Computed values

[r2SCAN] indium gallium oxide (amorphous, 1 In per 5 Ga), O atom (bonded to 3 Ga; 2.63 Å from the defect) at an O vacancy holding two H (charge 0; as two H on metals; the missing O was bonded to 3 Ga; nearest metals Ga at 1.9 Å, Ga at 1.9 Å, Ga at 2.1 Å, Ga at 3.1 Å and Ga at 3.6 Å) (remark: such values missed their lab check; a learned potential made the glass; the sign means little, as η is near 1): C_Q(¹⁷O) = 2.74 MHz, quadrupolar asymmetry parameter ηQ = 0.91
[harmonic transition-state theory on RPBE//rev-vdW-DF2] reaction Ni(Me-amd)* + H* → Ni* + HMe-amd* on Al-terminated NiAl(100), HMe-amd: N,N'-dimethylacetamidine, Me-amd: N,N'-dimethylacetamidinate: log10 of the forward rate constant in site⁻¹ s⁻¹ at 200 °C and unit coverages = -3.1, log10 of the forward rate constant in site⁻¹ s⁻¹ at 300 °C and unit coverages = -0.3, log10 of the forward rate constant in site⁻¹ s⁻¹ at 400 °C and unit coverages = 1.7, log10 of the reverse rate constant in s⁻¹ at 300 °C, per site at unit coverages = 0.5
[HSE06 (relaxed in HSE06)] interstitial H in amorphous In-Si oxide (In:Si = 14:1), 152-atom sample no. 6, Fermi level at the conduction band minimum, against ½H2 (remark: a learned potential made the glass; the activation energy is too high, to judge by measurements on In-Ga-Zn oxides): formation energy of the most stable site plus percolation barrier for migration, charge +1 = -0.20 eV
[r2SCAN+rVV10] amorphous SiC:H dielectric whose H atomic fraction is 42% (represented by Si40C44H60), reaction Si-C + H2S → Si-SH + H-C of one molecule with one Si-C bond, at one 1.9 Å bond picked for a low transition state, with the attacked Si bonded to 4 C, and the leaving C to 4 Si at angles of 86°, 121° and 122° to the bond, before the molecule comes (remark: the glass is a bond-switching model): partial charge of the attacked silicon from Bader analysis = 2.72 e, partial charge (Bader) on the leaving C = -2.68 e
[optB88-vdW//rev-vdW-DF2] adsorbed SiH3N(CH3)2 on Si-terminated Mo3Si(110) carrying 17.7 pre-adsorbed Mo per nm², A = 1.35 nm² (remark: the same calculation in rev-vdW-DF2 missed its lab check on clean surfaces; it may split as it lands): adsorption energy, with more negative values meaning stronger binding = -3.39 eV, ΔE_ads relative to the clean surface (positive = weaker adsorption) = -1.29 eV
[r2SCAN+rVV10] amorphous GeS2, one HF molecule, at one cell's bottleneck, centred 3.3 Å from the nearest atom of the undisturbed glass, closest contact H to S 2.70 Å (remark: not checked against measurements; a learned potential made the glass): activation energy for permeation, from the gas phase to the top of the easiest path through the glass = -0.28 eV, migration barrier from the lowest-energy site to the highest saddle point on the most favorable path through the glass = 0.39 eV, change in the permeation barrier due to zero-point motion = 0.02 eV
[r2SCAN-D4//ωB97X-D3(BJ)] the reactant complex of the gas-phase abstraction Ga(C2H5)3 + CF3 → Ga(CH3CH)(C2H5)2 + CHF3, doublet (remark: not checked against measurements): 298 K enthalpy referenced to the isolated reactants = -78.1 kJ/mol
[r2SCAN] B-Nb2O5, cadmium incorporated on the niobium sublattice: N_unpaired (q = +3) = 0.0, N_unpaired (q = +2) = 1, N_unpaired (q = +1) = 0.0, N_unpaired (q = -3) = 0.0, m_loc(Cd), q = +2, PAW-sphere projection = 0.01 Bohr magnetons